PBEsol on HSE06 geometries gives the (C$_{N}$ + V$_{B}$) complex in c-boron nitride (charge 0, spin 1, about C3v symmetry, nucleus: N with 4 B at 1.56 to 1.58 Å, 2.46 Å from the atom with the most spin, mean of 6 alike) a ¹⁴N isotropic hyperfine coupling constant of 2.61 MHz, a nitrogen-14 anisotropic hyperfine parameter (A∥ − a)/2 of 1.27 MHz, a C$_Q$(¹⁴N) of 0.21 MHz and a spin density integrated over the atom's Voronoi cell of 0.041 electrons.
rev-vdW-DF2 gives inward migration of atomic hydrogen at the (10-11) surface of ruthenium (most weakly bound H adatom at a coverage of 10.6 atoms/nm² (7 per cell), the rest remaining adsorbed, from its most stable surface site to its most stable subsurface site within 2.15 Å of the surface) (remark: not checked against measurements; the saddle leads to a state with another adatom moved) an overall activation barrier E$_a$ (not ZPE-corrected) of 1.28 eV, a change in the energy barrier on including zero-point energy of 0.06 eV and a pre-exp. factor (300 °C) of 8e+12 s⁻¹.